Simulation summary

r2SCAN meta-GGA predicts that a Zn-for-Si substitution in sinoite (Si₂ON₂) (remark: this charge state isn't settled) has a nearest-neighbour Zn–O distance, charge state +2 of 1.79 Å, a Zn off-site displacement, q = +2 of 1.30 Å, a nearest-neighbour Zn–O distance, charge state -1 of 1.85 Å, a Zn off-site displacement, q = -1 of 0.16 Å, a nearest-neighbour Zn–O distance, charge state -2 of 1.89 Å and a Zn off-site displacement, q = -2 of 0.09 Å.
LAK on r²SCAN geometries predicts that an O atom (bonded to 1 Ga and 3 Zn at 1.87 to 2.15 Å) in melt-quenched amorphous InGaZnO₄ (quench rate 270 K/ps) (defect-free, melt-quenched sample 4) (remark: such values missed their lab check; a learned potential made the glass) has a ¹⁷O quadrupole coupling C_Q (eQV_zz/h) of -2.67 MHz.
transition-state theory on HSE06-D3(BJ)//r²SCAN+rVV10 gives the reaction O-[C4H12NSi]* + MoF6 → O-MoF5* + [C4H12NSi]F at a full inhibitor layer of bis(dimethylamino)dimethylsilane (bound by SiMe2(NMe2)2 + H* → SiC4H12N* + C2H7N; 1.8 per nm²) on amorphous Al₂O₃ with 7.2×10¹⁴ OH/cm² (surface cell area 1.11 nm², p = 10 Pa) (remark: not checked against measurements; an unconfirmed saddle; its electronic state is in doubt; one patch of a glass that a learned potential made; the slab has a lower form; with estimated vibrations) a log10 of the net rate per site in s⁻¹ at 250 °C, ignoring competing reactions of 0.9, a log10 of the net rate per site in s⁻¹ at 400 °C, ignoring competing reactions of 0.6 and a log10 of the net rate per site in s⁻¹ at 550 °C, ignoring competing reactions of 0.4.
transition-state theory on rev-vdW-DF2//r²SCAN+rVV10 predicts that the reaction [C2H3O2]* + Ru(tmm)(CO)3 → [C2H3O2]Ru(tmm)(CO)2* + CO (Ru(tmm)(CO)3 = tricarbonyl(trimethylenemethane)ruthenium) at a full inhibitor layer of acetic acid (bound by AcOH + OH* → C2H3O2* + H2O; 5.6 per nm²) on Cu₂O(100) model of the Cu native oxide, with 5.6 bridging OH sites per nm² (surface cell area 1.43 nm², p = 10 Pa) (remark: not checked against measurements; an unconfirmed saddle; the separated products may be too high; with estimated vibrations) has a log10 of the net rate per site in s⁻¹ at 150 °C, ignoring competing reactions of -20.8, a log10 of the net rate per site in s⁻¹ at 250 °C, ignoring competing reactions of -17.1 and a log10 of the net rate per site in s⁻¹ at 350 °C, ignoring competing reactions of -14.5.
PBEsol + Boltzmann transport with electron-phonon scattering predicts that cubic Cs (space group Im3̄m, #229) (remark: the same calculation in r2SCAN missed its lab check on Hall coefficients for a constant mean free path) has an ordinary Hall coefficient for ω_cτ ≪ 1 at 295 K (R_H < 0 for electrons) of -6.21 ×10⁻¹⁰ m³/C and a μ_Hall (T = 295 K, e-ph scattering only) of 21 cm²/(V s).
r²SCAN ΔSCF on r²SCAN+rVV10 geometries predicts that a surface Ru atom (bonded to 9 Ru, and to C of the adsorbate; level with the adsorbate-free surface's top heavy atom) beside the adsorbed product of the step ZnEt2 → ZnEt* + Et* on clean Ru(0001) (adsorbed at an areal density of 0.99/nm²) (remark: its lab check passed, but had no case like this; the product may have lower forms) has a Ru 3d5/2 core-electron binding energy (CEBE) from E_F on a scale anchored to one measured line of 279.77 eV, a binding energy offset of the ruthenium 3d5/2 photoemission peak from the substrate's own peak of -0.22 eV, a Ru 3d5/2 core-level shift excluding final-state screening, relative to the same line of the substrate of -0.17 eV and a ΔBE_final(Ru 3d5/2) vs. substrate peak of -0.05 eV.
HSE06 hybrid DFT predicts that H_i near the SiO₂/Si₀.₇₅Ge₀.₂₅(001) interface, Si₀.₇₅Ge₀.₂₅ coherently strained to Si (5.4 Å from interface 1 in a-SiO₂, bonded to 1 O for q = +1 and to 1 Si for q = -1) (remark: one site in one model; a metastable level; its depth differs with its charge; this method missed its lab check) has a trap energy E_T − E_V for the 0/-1 transition, with respect to the Si₀.₇₅Ge₀.₂₅ valence band of 0.22 eV, a distance below the Si₀.₇₅Ge₀.₂₅ CBM of the Fermi level at which charge states 0 and -1 have equal formation energy of 0.69 eV, an E_t − E_v (0/-1), a-SiO₂ of 4.29 eV and a thermodynamic transition level (0/-1), energy below the conduction band minimum of amorphous SiO₂ of 3.19 eV.
scalar-relativistic PBE0 predicts that the Al–I pair (neutral atoms, isolated) (lowest state found, head-on (180° c.m. scattering), c.m. energies) (remark: not checked against measurements) has a distance of closest approach r_0 at E = 1000 eV of 0.549 Å and a distance of closest approach r_0 at E = 3000 eV of 0.3682 Å.
rev-vdW-DF2 gives Ru(CH₃CH(CH₂)CH₃)Cl₃(ad) → Ru(CH₃C(CH₂)CH₃)Cl₃(ad) + H(ad) (RuAl(100) slab, Al termination) (remark: the barrier may be too low, as DFT didn't follow the whole path) a carbon-hydrogen distance in the activated complex (bond being broken) of 1.77 Å, an imaginary frequency of the transition state (magnitude, rigid slab) of 178 cm-1, a net adsorbate charge at the transition state from Bader analysis of -2.17 e and a zero-point vibrational energy correction to the forward reaction barrier of -0.09 eV.
r2SCAN meta-GGA gives a pair made of an O monovacancy and a Ge-for-Zr substitution in baddeleyite (ZrO₂) (net charge +2, at the O lattice position having 3 Zr atoms 2.05 to 2.16 Å away) (remark: such values missed their lab check) an initial-state O 1s core-level binding energy shift relative to the pristine crystal for an atom 3.1 Å from the defect center (higher value of 2 inequivalent site types at that distance) of 0.39 eV, an O 1s E_B(defective) − E_B(pristine) in the initial-state picture for an atom 3.2 Å from the defect centre of 0.36 eV, an initial-state O 1s ΔBE referenced to the defect-free host (1 atom, distance to defect center 3.6 Å, algebraic minimum over 2 nonequivalent sites at that distance) of 0.49 eV, an initial-state O 1s core-level binding energy shift relative to the pristine crystal for an atom 3.6 Å from the defect center (higher value of 2 inequivalent site types at that distance) of 0.55 eV, an O 1s E_B(defective) − E_B(pristine) in the initial-state picture for an atom 3.7 Å from the defect centre of 0.29 eV and an O 1s E_B(defective) − E_B(pristine) in the initial-state picture for an atom 3.9 Å from the defect centre of 0.42 eV.
scalar-relativistic Hartree-Fock predicts that the Mo–Pt pair (neutral atoms, isolated) (lowest state found, head-on (180° c.m. scattering), c.m. energies) (remark: not checked against measurements; lacks spin-orbit coupling, which matters here) has a distance of closest approach r_0 at E = 3 eV of 1.997 Å, a distance of closest approach r_0 at E = 10 eV of 1.710 Å, a distance of closest approach r_0 at E = 30 eV of 1.453 Å and a distance of closest approach r_0 at E = 100 eV of 1.190 Å.
DFT (PBEsol) gives SrTiO₃ in the perovskite structure with 1 Ga and 1 F substituting for Ti and O, respectively, per 8 f.u. (cell relaxed to zero stress, most favorable configuration found, in space group Pm) (remark: not checked against measurements; its symmetry isn't settled) a frequency of the lowest optical mode at Γ in the 40-atom cell without LO-TO splitting of 22 cm-1 and a frequency of the highest zone-center optical mode (40 atoms per cell, no LO/TO splitting) of 823 cm-1.